Formula & System & Functional & Remark & Result \\
\hline
reaction Si₂H₆* → SiH₃SiH₂* + H* on Rh(211) precovered with 1.7 hfac per nm² & 1.78 nm² cell, hfac: hexafluoroacetylacetonate & harmonic transition-state theory on optB88-vdW//rev-vdW-DF2 & the same calculation in rev-vdW-DF2 missed its lab check on clean surfaces' barriers; an adsorbed state may be short-lived; only a state on top of the layer, and a chemisorbed one may have been missed; it may split as it lands; the layer has a lower arrangement that the search missed; the search may have missed a lower arrangement of the layer; the saddle is mainly another motion than the bond's breaking & log₁₀ of the forward rate constant kf (s⁻¹) at 200 °C 8.7; log₁₀ of the forward rate constant kf (s⁻¹) at 300 °C 9.0; log₁₀ of the forward rate constant kf (s⁻¹) at 400 °C 9.3 \\
gaseous Zn(OH)(iPr-amd) & name: (N,N'-diisopropylacetamidinato)(hydroxo)zinc & G0W0@ωB97X-D3(BJ)//ωB97X-D3(BJ) & - & BE of occupied level 1 (levels counted from the highest, degeneracies grouped) 7.9 eV \\